DFT results

1. alpha-cristobalite GeO2 (P41212), (101) surface, 12.3 Å film: HISS (remark: doubtful: it includes the strain energy of another functional's geometry) specific surface energy 0.96 J/m2
2. La3AuS6 (P-1), (110) surface, 7.1 Å film: HISS+SOC (remark: doubtful: it includes the strain energy of another functional's geometry) specific surface energy 0.58 J/m2
3. tetragonal RhCu<sub>5</sub>(1 1 0) (No. 123), 11.0 Å film: r2SCAN+SOC (remark: doubtful: it includes the strain energy of another functional's geometry) specific surface energy 1.86 J/m2
4. monoclinic LaZnAl(1 1 0) (No. 12), 11.8 Å film: BLYP (remark: doubtful: it includes the strain energy of another functional's geometry) specific surface energy 1.07 J/m2